{"compound": "RuSi (ruthenium monosilicide)", "space_group": "Pm-3m, No. 221", "system": "under a constant hydrostatic tension of 2 GPa, in tension along [111], other stresses relaxed, stress and strain counted from the hydrostatic state", "method": "r2SCAN meta-GGA", "remark": "past the first instability in r2SCAN", "transverse strain ε_[1-10] under an applied tensile strain of 7.5% [%]": -2.2, "transverse strain ε_[1-10] under an applied tensile strain of 10% [%]": -2.9, "transverse strain ε_[1-10] under an applied tensile strain of 12.5% [%]": -3.4, "transverse strain ε_[1-10] under an applied tensile strain of 15% [%]": -4.0, "transverse strain ε_[1-10] under an applied tensile strain of 17.5% [%]": -4.6, "transverse strain ε_[1-10] under an applied tensile strain of 20% [%]": -5.1}
{"compound": "rutile SnO2", "space_group": "P42/mnm", "system": "Al on Sn's site next to Sb on Sn's site, in its lowest form at each charge", "method": "HSE06 hybrid DFT", "remark": "the supercell may bias an open shell's anisotropy; not checked against measurements", "P_min (q = +1, EF at VBM), lowest principal value of the elastic dipole tensor Pij (P > 0 for expansion) [eV]": -19.9, "middle principal elastic dipole moment at charge +1, Fermi level at VBM (sign convention: positive expands the crystal) [eV]": -16.0, "highest elastic dipole principal value for the defect with charge +1, Fermi level at the top of the valence band (expansion positive) [eV]": -3.6}